Calculated properties

When a single Ta adatom on monolayer 1T-SnS2 (including any reaction with the surface) is calculated with PBEsol (remark: the same calculation in r2SCAN+rVV10 missed its lab check; it reacts with the surface, and a lower structure may well be missing), the binding energy relative to the free atom (positive = bound) is 7.91 eV.

When a single Ru adatom on Si(111), with one H on each top Si atom (including any reaction with the surface) is calculated with PBEsol (remark: the same calculation in r2SCAN+rVV10 missed its lab check; an atom lies within the surface; it reacts with the surface, and a lower structure may well be missing), the binding energy relative to the free atom (positive = bound) is 6.28 eV.